Calculated properties

- RuNiPtAl (space group F-43m): PET-OMat-S (machine-learned potential) lowest optical phonon at the zone centre (negative if imaginary) 118.2 cm⁻¹
- NaPb₂GaO₄ (space group I4̄2m): MACE-MPA-0 (machine-learned potential) lowest optical phonon at the zone centre (negative if imaginary) 58.27 cm⁻¹
- Ga4AlInN6 (space group Cmmm): DFT-PBEsol lowest optical phonon at the zone centre (negative if imaginary) 124.9 cm⁻¹
- VNi₇ (space group P6̄m2): DFT-r2SCAN lowest optical phonon at the zone centre (negative if imaginary) 90.94 cm⁻¹
- TiCoNi₂Ge₂ (space group P4mm): PET-OMat-S (machine-learned potential) lowest optical phonon at the zone centre (negative if imaginary) 90.91 cm⁻¹
- Ni₂Mo (space group P6₃/mmc): EAM (force field) lowest optical phonon at the zone centre (negative if imaginary) 60.19 cm⁻¹
- CsLi₃S₂ (space group P4̄m2): DFT-PBEsol lowest optical phonon at the zone centre (negative if imaginary) -177.5 cm⁻¹
- MgScS₂ (space group R3̄m): HSE12s lowest optical phonon at the zone centre (negative if imaginary) 204.7 cm⁻¹
- Ta₂Nb₂Ni₅ (space group Immm): DFT-PBEsol lowest optical phonon at the zone centre (negative if imaginary) 75.66 cm⁻¹
- NaLaCu₂I₆ (space group R3̄): DFT-PBEsol lowest optical phonon at the zone centre (negative if imaginary) 12.37 cm⁻¹
- Sc₂Rh₄TlAl (space group P4/mmm): MACE-MPA-0 (machine-learned potential) lowest optical phonon at the zone centre (negative if imaginary) 105.3 cm⁻¹
- Mn₃Zn (space group R3̄m): PET-OMat-S (machine-learned potential) lowest optical phonon at the zone centre (negative if imaginary) 88.58 cm⁻¹
- YSc₂GaN₄ (space group Pmmm): DFT-r2SCAN lowest optical phonon at the zone centre (negative if imaginary) -130.8 cm⁻¹
- Pd₂CuSn₄ (space group C2/m): MACE-MPA-0 (machine-learned potential) lowest optical phonon at the zone centre (negative if imaginary) 42.96 cm⁻¹
- HgCu₅ (space group Amm2): DFT-PBEsol lowest optical phonon at the zone centre (negative if imaginary) 60.46 cm⁻¹
- ScTa2Sn4 (space group I4/mmm): DFT-PBEsol lowest optical phonon at the zone centre (negative if imaginary) -30.26 cm⁻¹
- Rh₇Cd (space group Fm3̄m): PET-OMat-S (machine-learned potential) lowest optical phonon at the zone centre (negative if imaginary) 88.78 cm⁻¹
- C₁₈H₁₄O₂S₂ (space group P1̄), at 4 GPa: r2SCAN+D3(BJ) lowest optical phonon at the zone centre (negative if imaginary) 74.13 cm⁻¹
- TiAu₃ (space group Pm3̄m): DFT-PBEsol lowest optical phonon at the zone centre (negative if imaginary) 58.79 cm⁻¹
- Ag₂Rh₅ (space group I4/mmm): PET-OMat-S (machine-learned potential) lowest optical phonon at the zone centre (negative if imaginary) 63.32 cm⁻¹
- CuSbSn (space group R3̄m): PET-OMat-S (machine-learned potential) (remark: doubtful: it relaxed to a cell whose proportions differ from the given one's by over 8%) lowest optical phonon at the zone centre (negative if imaginary) 54.31 cm⁻¹
- Sc₂MnCo₃ (space group P3̄m1): PET-OMat-S (machine-learned potential) lowest optical phonon at the zone centre (negative if imaginary) 152.9 cm⁻¹
- V₂Pd₃Pt₃ (space group Pmmm): SevenNet-0 (machine-learned potential) lowest optical phonon at the zone centre (negative if imaginary) 62.68 cm⁻¹
- TaZn (space group P4/nmm): DFT-PBEsol lowest optical phonon at the zone centre (negative if imaginary) 120.2 cm⁻¹